Calculated properties

According to HSE06, LiMnI4 in P21/c has a computed least direct gap of 0.85 eV.